With LDA, we obtain for wurtzite AlN alloyed with Sr and Ti at 12.5% and 12.5% of the cation sites, respectively (fully relaxed Al36Sr6Ti6N48 supercell, one special quasi-random structure) an open-circuit LA velocity along c, v_L^D of 8.80 km s⁻¹. Calculations on a Ga atom (neighbours O at 1.82, 1.83, 1.86 and 1.89 Å; nearest metal Ga at 2.96 Å; 2.49 Å from the defect) at interstitial H (charge 0; as H on metal; nearest metals Ga at 1.8 Å, Ga at 2.5 Å, Ga at 2.5 Å, Ga at 2.8 Å and Ga at 3.0 Å) in Ga2O3 with an amorphous structure with HSE06 on r²SCAN geometries (remark: a learned potential made the glass; this method's Ga and In couplings were 30 to 70% too small in two measured radicals; the isotropic part lacks core polarization; this form is never the stable one in HSE06) yield an A_iso(⁶⁹Ga) of -66.8 MHz, a ⁶⁹Ga hyperfine tensor principal component with the smallest absolute value of -64.5 MHz, an intermediate-magnitude ⁶⁹Ga A-tensor principal component of -66.3 MHz and a principal value of A(⁶⁹Ga) with the largest magnitude of -69.8 MHz. Calculations on the wet-etch step in which H3PO4 in water breaks the Ga-As bond of the GaAs cluster model Ga(OH)2(H2O)-AsH2 (with 2 extra explicit water molecules and 1 M etchant, route where the new group first attaches to the metal) with PBE0-D3(BJ)/SMD//B3LYP-D4 (remark: this method missed its lab check; the change with temperature is unreliable; the metal has fewer neighbors than in many solids, so may react far more easily than its film; the metal may hold too few waters; ωB97M-V's barriers on metals are below measured ones) yield a log10 of the Eyring rate constant per bond (s⁻¹) at 80 °C and 1 M etchant of 4.3 and a log10 of the Eyring rate constant per bond (s⁻¹) at 160 °C and 1 M etchant of 6.0. Calculations on HfCl4 adsorbed on hydroxylated monoclinic ZrO2(-111), with 4.5 bridging OH per nm² (coverage 0.75 per nm², intact) with r²SCAN+rVV10 (remark: a bond of the surface opens) yield a shortest bond from adsorbate Cl to surface Zr of 2.79 Å, a shortest bond from adsorbate Hf to surface O of 2.10 Å, a shortest O-H···Cl hydrogen bond length, from surface H to acceptor Cl of 2.09 Å and a largest Hf-Cl bond length change upon adsorption of 0.249 Å. Calculations on the reaction Mo(CO)6 → Mo(CO)5* + CO at a full inhibitor layer of butanoic acid (bound by nPrCOOH + OH* → C4H7O2* + H2O; 4.5 per nm²) on amorphous Al2O3 surface bearing 7.2 OH groups per nm² (1.11 nm² surface unit cell, gas-phase pressure of 10 Pa) with transition-state theory on HSE06-D3(BJ)//r²SCAN+rVV10 (remark: not checked against measurements; a surface atom is drawn up, over an unknown barrier; from a constrained structure, not a true saddle; one patch of a glass that a learned potential made; the slab has a lower form; with estimated vibrations) yield a log10 of the forward rate constant from the adsorbed state (s⁻¹) at 250 °C of -40.0. Calculations on the reaction Ru(EtCp)(dmpd)* → Ru(dmpd)* + (EtCp)* on Ru(0001) precovered with 10.1 H per nm² (1.59 nm² cell, dmpd: 2,4-dimethylpentadienyl) with rev-vdW-DF2 (remark: this method missed its lab check on clean surfaces' barriers; the layer rearranges into a higher form than its reference, and a lower one may exist; the search may have missed a lower arrangement of the layer; any barrier to entering the layer is left out; DFT didn't follow the whole path; the saddle is mainly another motion than the bond's breaking) yield a transition-state energy relative to the gas-phase reactant of 0.24 eV. Calculations on a Si dangling bond (backed by two Ge and one O) with added SH near the interface of HfO2/SiO2 on Si0.75Ge0.25(001) strained to Si (0.4 Å into the Si0.75Ge0.25 from interface 4, the lower (001) face of Si0.75Ge0.25 against SiO2) with r2SCAN (remark: one site in one model; shallow levels aren't counted; a lower structure may be missing) yield a charge state stable throughout the band gap of Si0.75Ge0.25 of 0.00 e. With HSE06 on r²SCAN+rVV10 geometries, we obtain for SrTiO3 perovskite (coherent (111) epilayer on SrRuO3 substrate, SG Cc) (remark: not checked against measurements) a theoretical bandgap of 3.53 eV. With r2SCAN, we obtain for a Zn atom (bonded to 3 O and 1 H; to 3 O without the defect; 1.75 Å from the defect) at interstitial H (charge -1; as H on metal; nearest metals Zn at 1.7 Å, Zn at 1.8 Å, Ga at 3.3 Å, In at 3.5 Å and In at 3.6 Å) in amorphous InGaZnO4 of low density (5.24 g/cm³) (remark: such values missed their lab check; a learned potential made the glass; usually not the lowest form at this charge; includes a lasting rearrangement of the glass) an electric quadrupole interaction constant C_Q(⁶⁷Zn) of 17.1 MHz and a quadrupolar asymmetry of 0.75. With RPBE//rev-vdW-DF2, we obtain for the reaction MoCp(CO)2(NO)(g) → Mo(s) + 3/2 C2H2(g) + HCN(g) + 3 CO(g) + 1/2 H2(g) (remark: this method missed its lab check, putting depositions too far uphill) an electronic reaction energy ΔE_r of 5.67 eV, a free energy of reaction, ΔG_r, at 200 °C and a partial pressure of 1 bar for each gas of 1.53 eV, a free energy of reaction, ΔG_r, at 300 °C and a partial pressure of 1 bar for each gas of 0.77 eV and a free energy of reaction, ΔG_r, at 400 °C and a partial pressure of 1 bar for each gas of 0.01 eV. Calculations on the reaction HfCp(NMe2)3 → Hf(C5H5)(NMe2)2* + NMe2* (HfCp(NMe2)3 = (cyclopentadienyl)tris(dimethylamido)hafnium) at a full inhibitor layer of butanethiol (bound by BuSH → C4H9S* + ½ H2; 6.1 per nm²) on Cu(111) (clean surface) (1.48 nm² supercell) with r²SCAN+rVV10 (remark: not checked against measurements; a surface atom is drawn up, over an unknown barrier; from a constrained structure, not a true saddle; includes a rearrangement of the surface; the inhibitors move aside, over an unknown barrier) yield a transition-state energy referenced to the reactants at infinite separation of 2.75 eV, a surface reaction barrier starting from the adsorbed state of 3.24 eV and a ΔE‡ shift of the TS level by the inhibitor (inhibited − uninhibited, best site on each) of 3.53 eV. With optB88-vdW//rev-vdW-DF2, we obtain for the reaction CHNH2* → CHNH* + H* on Ni/Si-terminated NiSi(111) (remark: not checked against measurements) a reaction energy relative to isolated adsorbed species, without coadsorbate interactions of -0.38 eV. Calculations on a shorted capacitor of tetragonal (P4mm) BaTiO3 (001) between Pt(001) electrodes (21 cation planes thick, ending in BaO, fcc Pt strained to fit the film, abrupt single-domain model) with RPBE on r²SCAN+rVV10 geometries (remark: not checked against measurements) yield an E_⊥ in the film (normal to the film plane, negative if opposing P) of 1.0 MV/cm. With optB88-vdW//rev-vdW-DF2, we obtain for CCN adsorbed on Al3Sc(111) exposing both Al and Sc atoms (remark: the same calculation in rev-vdW-DF2 missed its lab check) a formation energy relative to CH4(g), NH3(g) and H2(g) of 3.07 eV. With transition-state theory on ωB97M-V//r²SCAN+rVV10, we obtain for the reaction O-[C3H9Si]* + InCp → O-In* + [C3H9Si]C5H5 (InCp = (cyclopentadienyl)indium) at a full inhibitor layer of (dimethylamino)trimethylsilane (bound by SiMe3(NMe2) + H* → SiC3H9* + C2H7N; 2.8 per nm²) on amorphous SiO2 surface bearing 4.1 OH groups per nm² (1.45 nm² surface unit cell, gas-phase pressure of 10 Pa) (remark: not checked against measurements; one patch of a glass that a learned potential made; the slab has a lower form; with estimated vibrations) a log10 of the forward rate constant from the adsorbed state (s⁻¹) at 250 °C of -10.6. With harmonic transition-state theory on RPBE//rev-vdW-DF2, we obtain for the decomposition of surface-bound W(C2H5)F2 to surface-bound W(C2H5)F and fluorine adatom on W(110) a log₁₀ of the forward rate constant k_f (s⁻¹) at 200 °C of 10.8, a log₁₀ of the forward rate constant k_f (s⁻¹) at 300 °C of 11.3, a log₁₀ of the forward rate constant k_f (s⁻¹) at 400 °C of 11.6 and a log10 of the backward rate constant in site⁻¹ s⁻¹ at 300 °C and unit coverages of 9.7. With PBEsol on r²SCAN geometries, we obtain for vacancy-mediated migration of Zr in Al2 Cu1 [I4/mcm, tetragonal] (on the Al sublattice, in a pair with one Al vacancy) (remark: not checked against measurements; an upper bound; activation energies built on it missed their lab check) a barrier to migration parallel to the (110) plane of 1.94 eV, an upper limit on the migration energy for diffusion in all three dimensions of 3.00 eV and a peak energy of the highest impurity–vacancy exchange step, measured from the most strongly bound impurity–vacancy pair of 1.76 eV. With PBEsol, we obtain for wurtzite GaN with Sc on 25% of the cation sites ((0001) film at +2% biaxial strain, one quasi-random Ga36Sc12N48 cell) (remark: the same calculation in r2SCAN+rVV10 missed its lab check) an ε∞ (E ⊥ c) of 6.28 and an ion-clamped dielectric constant parallel to c of 6.45. With LDA, we obtain for HfO2 in the tetragonal P42/nmc structure with Al replacing 12.5% of the cations and F replacing 6.25% of the anions (fully relaxed Hf28Al4O60F4 supercell, one special quasi-random structure) (remark: not checked against measurements; the tetragonal cell is distorted, and is tetragonal only on average) a theoretical bandgap (counting any defect levels) of 4.26 eV. Calculations on an O dopant on an As site paired with a Cu dopant on a Ga site in zincblende GaAs (lowest-energy structure taken separately for each charge) with r2SCAN yield an acceptor ionization energy (0/-) of 0.14 eV, a linear pressure coefficient of ε(0/-1) − E_VBM of -3 meV/GPa and a pressure coefficient of E_C − ε(0/-1) of 114 meV/GPa. With one-shot HSE06 on r²SCAN+rVV10 orbitals and geometries, we obtain for a slab model of the tetragonal Hf0.5Zr0.5O2 (112) surface (P42/nmc, free-standing, 8 cation layers) (indices based on a 3.6 × 3.6 × 5.2 Å unit cell, alternating Hf/Zr layers, 1 substitution(s) of 2 Cl for one O per 37 Å² on each side) (remark: not checked against measurements) an energy of the parent bulk crystal relative to the bulk monoclinic (P21/c) phase of 125.9 meV per cation. With rev-vdW-DF2, we obtain for the reaction star-C4* → CCC* + C* on Si-terminated tetragonal WSi2(112) (star-C4: three bare carbon atoms around a fourth) (remark: the surface itself rearranges) a r‡(C–C), breaking bond of 2.13 Å, a TS imaginary mode frequency with a frozen slab (absolute value) of 376 1/cm, a net charge on the adsorbate at the saddle point (Bader partitioning) of -4.44 e and a ZPE correction to E_a,fwd of -0.06 eV. Calculations on Ti_Hf in the TiN(001)–m-HfO2(010)–TiN(001) capacitor stack with 3.7 surplus O per nm² (in m-HfO2, 10.6 Å from the outermost atomic plane of the electrode at interface 2, coordinated by 7 O, 9.4×10¹³ cm⁻²) with r2SCAN (remark: one site in one model; not checked against measurements) yield a formation energy at the electrode's Fermi level (against hcp Ti and hcp Hf) of 1.79 eV. With CCSD(T)//ωB97X-D3(BJ), we obtain for gas-phase MgH(NH2) fragmentation yielding MgH and NH2 (remark: not checked against measurements) a bond strength (BDE, 0 K) of 3.66 eV. Calculations on wurtzite AlN alloyed with Zn and Ta at 8.33% and 4.17% of the cation sites, respectively (fully relaxed Al42Zn4Ta2N48 supercell, one special quasi-random structure) with r²SCAN+rVV10 yield an ε_11^S (static, ⊥ c) of 8.35 and an ε_zz (static, z ∥ c) at constant strain of 9.94. Calculations on the gas-phase dissociative electron attachment e⁻ + GaMe2(OAc) → GaMe2 + OAc⁻ with PBE0-D3(BJ)//ωB97X-D3(BJ) (remark: not checked against measurements) yield a thermochemical threshold at 0 K of 1.77 eV. Calculations on trimethoxy(phenyl)silane adsorbed on a-Si3N4 with an areal density of 4.3 per nm² for NH2 and 4.3 per nm² for NH (1.16 nm² surface unit cell, gas-phase pressure of 10 Pa) with transition-state theory on rev-vdW-DF2//r²SCAN+rVV10 (remark: not checked against measurements; one patch of a glass that a learned potential made; the reference surface relaxed to a lower form; the slab has a lower form) yield a log10 of the equilibrium site occupancy (fraction of sites) by the intact molecule at 250 °C, neglecting reactions of -6.7. Calculations on gaseous SiCl3(OPh) (name: trichloro(phenoxy)silane) with ωB97X-D3(BJ) yield a zero point energy (ZPE) of 2.789 eV. Calculations on an In atom (bonded to 6 O; to 5 O without the defect; 2.79 Å from the defect) at interstitial H (charge +1; as a hydroxyl; nearest metals Ga at 2.3 Å, In at 2.6 Å, In at 2.8 Å, In at 3.0 Å and In at 3.0 Å) in amorphous In-Ga oxide (In:Ga = 3:1) with r2SCAN (remark: such values missed their lab check, which had only other elements; a learned potential made the glass) yield a nuclear quadrupole interaction constant C_Q(¹¹⁵In) of -165 MHz and a quadrupolar asymmetry of 0.78. With PBE0-D3(BJ)/SMD//B3LYP-D4, we obtain for Si-O bond breaking by HF(aq) plus H3O⁺(aq) in SiO2 modeled as a SiF3-OSiH3 cluster (3 more waters included explicitly, 1 mol dm⁻³ etchant with its components already associated, proceeds associatively, not by the lowest path found) (remark: this method missed its lab check) an effective activation Gibbs energy at 25 °C (maximum rise above the lowest preceding minimum, reactants included) of 54.8 kJ/mol. With r²SCAN-D4//ωB97X-D3(BJ), we obtain for the gas-phase dissociative electron attachment e⁻ + GeMe3(NH2) → GeMe2(NH2)⁻ + CH3 (remark: not checked against measurements) a thermochemical threshold at 0 K of 1.91 eV. Calculations on aqueous-phase Si–N bond cleavage by H2O in the silicon nitride model cluster Si(NH2)2F-NHSiH3 (3 additional explicit water molecules, pure water, associative mechanism) with ωB97M-V/SMD//B3LYP-D4 (remark: this method missed its lab check; in ωB97M-V/SMD it lies below a neighboring minimum, so is no barrier from that side) yield a relative Gibbs energy of TS4 (hydrogen transfer, 25 °C, separated reactants taken as zero) of 22.5 kJ/mol.